First-principles data

Compound, Space group, Case, Theory, Remark, Result
hcp aluminium, P6₃/mmc, "substitutional Bi atom, 1 of 48 replaced", r²SCAN, doubtful, N(E) within ~0.4 eV of E_F 0.342 states/eV per atom
Nb2TaMoS4Se4, -, freestanding sheet, r²SCAN, -, N(E) within ~0.4 eV of E_F 0.538 states/eV per atom
intermetallic TiMoAl6, C2/m, -, r²SCAN, -, N(E) within ~0.4 eV of E_F 0.251 states/eV per atom
hafnium ruthenium phosphide (HfRuP), P31m, "B incorporated on the P sublattice (B_P) (next to 6 Hf and 3 Ru), site fraction 1/9", GGA-PBEsol, -, N(E) within ~0.4 eV of E_F 0.474 states/eV per atom
intermetallic Li3Mg3Ag2, Amm2, -, GGA-PBEsol, -, N(E) within ~0.4 eV of E_F 0.354 states/eV per atom
AuAg3, P-6m2, "neutral Au-on-Ag antisite (next to 12 Ag), 36-atom cell", GGA-PBE, -, N(E) within ~0.4 eV of E_F 0.297 states/eV per atom
HfZr2CN2, P3m1, "neutral Zr vacancy defect (Vac_Zr) (next to 3 C and 3 N), 24-atom host supercell", GGA-PBEsol, -, N(E) within ~0.4 eV of E_F 0.180 states/eV per atom
tungsten molybdenum carbide (WMo2C3), P-6m2, "vanadium incorporated on the Mo sublattice, site fraction 1/8", r²SCAN, -, N(E) within ~0.4 eV of E_F 0.247 states/eV per atom
niobium molybdenum carbide (NbMoC2), P-3m1, -, LDA, -, N(E) within ~0.4 eV of E_F 0.630 states/eV per atom
molybdenum boride (Mo3B2), P4/mbm, "P incorporated on the B sublattice (P_B), site fraction 1/12", GGA-PBE, -, N(E) within ~0.4 eV of E_F 0.572 states/eV per atom
Si4C3Ge, P-4m2, -, GGA-PBE, -, N(E) within ~0.4 eV of E_F 0.166 states/eV per atom
half-Heusler MgCuSb, F-43m, "Cd substituting for Cu, 1 in 8", rev-vdW-DF2, -, N(E) within ~0.4 eV of E_F 0.168 states/eV per atom
zirconium vanadium carbide (Zr3VC4), Pm-3m, "Mo incorporated on the vanadium sublattice (Mo_V), site fraction 1/4", rev-vdW-DF2, -, N(E) within ~0.4 eV of E_F 0.393 states/eV per atom
LaPd2Ga3, P6/mmm, "neutral Ga interstitial, 36-atom cell", RPBE, -, N(E) within ~0.4 eV of E_F 0.366 states/eV per atom
L1₂-ordered AgPt3, -, "Au incorporated on the Ag sublattice (Au_Ag), site fraction 1/8", GGA-PBEsol, -, N(E) within ~0.4 eV of E_F 0.927 states/eV per atom
BiInSb2Te6, Imm2, "neutral Te vacancy defect (Vac_Te) (site 6 of 6), 30-atom host supercell", GGA-PBE, -, N(E) within ~0.4 eV of E_F 0.418 states/eV per atom
ZrMoSe2Te2, P3m1, "Sb incorporated on the Se sublattice (Sb_Se) (next to 3 Zr), 12.5% Sb doping", LDA, -, N(E) within ~0.4 eV of E_F 0.476 states/eV per atom
Zr5TiV2C4N4, P2/m, -, GGA-PBE, -, N(E) within ~0.4 eV of E_F 0.393 states/eV per atom; excess enthalpy over a mechanical mixture of R-3m Ti3VC2N2 and R-3m Zr3VC2N2 23.90 meV atom⁻¹
zirconium tantalum carbide (ZrTa5C6), P-3m1, "B incorporated on the C sublattice (B_C) (site 3 of 3), 16.7% B doping", GGA-PBEsol, -, N(E) within ~0.4 eV of E_F 0.308 states/eV per atom
hafnium zirconium titanium nitride (Hf2ZrTiN4), P2/m, -, r²SCAN, -, N(E) within ~0.4 eV of E_F 0.370 states/eV per atom
silver tin antimonide (Ag12Sn3Sb), Pmm2, "Mg incorporated on the Ag sublattice (Mg_Ag) (site 3 of 8), 4.17% Mg doping", r²SCAN+rVV10, -, N(E) within ~0.4 eV of E_F 0.239 states/eV per atom
NbW3Te8, Pm, "neutral Te vacancy (site 8 of 8), 24-atom cell", optB88-vdW, -, N(E) within ~0.4 eV of E_F 0.394 states/eV per atom
ordered Zr0.5Ti0.5Si, Pmn21, "Ta incorporated on the Ti sublattice (Ta_Ti), 12.5% Ta doping", r²SCAN, -, N(E) within ~0.4 eV of E_F 0.336 states/eV per atom
ordered Ta0.5Nb0.5C, P4/mmm, "neutral Nb vacancy defect (Vac_Nb), 32-atom host supercell", r²SCAN, -, N(E) within ~0.4 eV of E_F 0.312 states/eV per atom